Computed values

[HSE06] (1 1 0) CrZn4 surface (I4/m), d_slab = 12.6 Å: density of states within about 0.2 eV of the Fermi energy = 0.239 states/eV per atom, near-E_F spin polarization = -15.94 %, highest spin moment of any atom = 3.911 μ_B
[r²SCAN+rVV10] Sr5Ca (Pmmn), (010) surface, 6.2 Å film: surface energy σ = 0.51 J/m2
[PBEsol] V2Pt3S3Se7, freestanding sheet (remark: doubtful): ionization potential = 4.99 eV
[SOGGA] SrMgZn2Ge2 (P-3m1), neutral V(Ge) center, 24-atom supercell, referenced to the pure elements: formation enthalpy = 1.47 eV
[HSE06] TlInF3 (C2/m): calculated minimum vertical band gap = 3.679 eV, directional harmonic mean hole mass ⟨1/m_h*⟩⁻¹ = 1.671 m_0
[HSE06] (1 0 1) SrNi4Sn2 surface (I4/mcm), d_slab = 8.2 Å (remark: doubtful: it includes the strain energy of another functional's geometry): surface energy σ = 1.19 J/m2
[PET-MAD-S 1.6 (machine-learned potential)] InGa4PSb4 (R3m), neutral P(Sb) center (site 3 of 4), 30-atom supercell, referenced to the pure elements: formation enthalpy = -0.18 eV
[r2SCAN] HfNbInC (P-3m1), neutral V(C) center (next to 6 Nb), 32 atoms/cell: density of states within about 0.4 eV of the Fermi energy = 0.466 states/eV per atom